Simulation summary

| Formula | Theory | Result |
|---|---|---|
| Ir3Sn layer on the (111) face of iridium held at 100 °C | VASP (RPBE) | lowest second-layer exchange energy 1.05 eV; E_ads,CO -1.34 eV; C–O stretching mode of atop-bound CO 2044 cm^-1; fractional coverage of CO 0.27 ML |
| Os3Au/Ru(0001) under −1% strain at 300 °C and 10000 Pa | RPBE | lowest second-layer exchange energy -0.24 eV; barrier for the reaction of OH with atomic hydrogen 0.87 eV |
| Ir3Au/Ir(111) | VASP (RPBE) | lowest second-layer exchange energy 1.17 eV; signed deviation of OH from the scaling relation 0.19 eV; ORR overpotential η_ORR 0.938 V; dissolution potential (E_diss) 1.16 V |
| Pt(111) at +2% strain, 400 °C, 100 Pa | RPBE | lowest second-layer exchange energy 0.00 eV; barrier for the reaction of OH with atomic hydrogen 0.30 eV |